First-principles data

| formula | theory | breaking Al-H bond distance at the TS [angstrom] | magnitude of the TS imaginary frequency with the slab atoms held fixed [cm-1] | Q_ads^TS (Bader, net) [e] | zero-point energy correction to the forward activation energy [eV] |
|---|---|---|---|---|---|
| cleavage of AlHI2* into AlI2* and H* on Al/Cu-terminated η2-CuAl(001) (setting with b shortest and a longest) | rev-vdW-DF2 | 2.80 | 354 | -0.79 | -0.07 |
| AlH3* → AlH2* + H* on Al/Ru-terminated RuAl(110) | rev-vdW-DF2 | 2.45 | 376 | 0.60 | -0.04 |
| the reaction AlH2Br* → AlHBr* + H* on Al-terminated D023-ZrAl3(110) | rev-vdW-DF2 | 3.01 | 275 | -1.39 | -0.06 |